First-principles data

formula & space group & system & method & remark & formation energy [eV] \\
\hline
Mn₂GeI₆ & - & neutral Mn vacancy (V_Mn) in a sheet, pure-element reservoirs, 36-atom supercell & HSE & not the ground state; doubtful: it includes the strain energy of another functional's geometry & 3.88 \\
HfNbPtS6 & P3m1 & neutral Pt-on-Nb antisite, 36-atom cell, from the pure elements & HSE06+D3(BJ) & doubtful: it includes the strain energy of another functional's geometry & 2.80 \\
Sc₄PdZnAl₂ & R3̄m & neutral Al vacancy (V_Al), pure-element reservoirs, 32-atom supercell & optB88-vdW & doubtful: it includes the strain energy of another functional's geometry & 1.52 \\
Ag5In2Sn & Pmmm & neutral Ag vacancy (site 2 of 4), 32-atom cell, from the pure elements & GGA-PBEsol & - & 0.14 \\
Sc3SnO & Pm-3m & neutral Sn vacancy, 35-atom cell, from the pure elements & HSE & doubtful: it includes the strain energy of another functional's geometry & 2.82 \\
Zr3NiCu2Al3 & P31m & neutral Cu interstitial, 27-atom cell, from the pure elements & PET-MAD-S 1.6 (machine-learned potential) & - & 2.50 \\
Ba5InAl5 & P-6m2 & neutral Ba vacancy (5-fold site), 33-atom cell, from the pure elements & HSE & doubtful: it includes the strain energy of another functional's geometry & 1.98 \\
Sn₃GeS₂Se₆ & P3m1 & neutral Se vacancy (V_Se) (site 6 of 6), pure-element reservoirs, 36-atom supercell & PET-OMAD-S+D3(BJ) (machine-learned potential) & doubtful: it relaxed to a cell whose proportions differ from the given one's by over 8% & 0.82 \\
In₇GaAs₅Sb₃ & R3m & neutral interstitial As (Asᵢ), pure-element reservoirs, 48-atom supercell & PET-OMat-S+D3(BJ) (machine-learned potential) & - & 1.93 \\
Ti₂Pd₂InSb & Fdd2 & neutral antisite Pd on the In sublattice (Pd_In), pure-element reservoirs, 24-atom supercell & GGA-PBEsol & - & 1.74 \\
Nb₆WZn & I4/mmm & neutral W vacancy (V_W), pure-element reservoirs, 32-atom supercell & GGA-PBEsol & - & 2.18 \\
CaMgCu & P31m & neutral Mg vacancy, 27-atom cell, from the pure elements & GGA-PBEsol & - & 1.12 \\